Simulation summary

| compound | space group | system | functional | remark | result |
|---|---|---|---|---|---|
| beta-mercury | I4/mmm | neutral Hg(i), simulation box of 32 atoms | HSE06 | doubtful | DOS near E_F (about ±0.4 eV) 0.228 states/eV per atom |
| Sn3Hg4Sr6Ge | C2 | - | PET-MAD-S 1.6 (machine-learned potential) | - | bulk modulus K 35 GPa |
| Cd3Zn3Se2Te4 | P3m1 | Ga substituting for Cd (site 1 of 3), 1 in 12 | r2SCAN+SOC | doubtful: it includes the strain energy of another functional's geometry | substitutional energy 0.99 eV |
| CuMgSb | Pnma | Bi(Sb), 1/16 substitution | PBEsol | - | DOS near E_F (about ±0.4 eV) 0.153 states/eV per atom |
| Sn5In4 | C2/m | (010) facet, 7.2 Å thin film | r2SCAN | doubtful | DOS near E_F (about ±0.2 eV) 0.305 states/eV per atom |
| CaLaCuTe3 | Cmcm | - | r2SCAN | - | lattice constant a 4.355 Å; lattice parameter b 14.22 Å; c-axis lattice parameter 11.96 Å |
| Zn5AlSeTe5 | P1 | two widely spaced dopants | PET-MAD-S 1.6+D3(BJ) (machine-learned potential) | - | E(pair) − E(isolated defects) 0.840 eV |
| Sn4As3S | Cmmm | neutral S-on-Sn antisite (next to 5 As and 1 S), 32-atom cell, from the pure elements | r2SCAN | - | defect formation enthalpy ΔH_f 0.63 eV |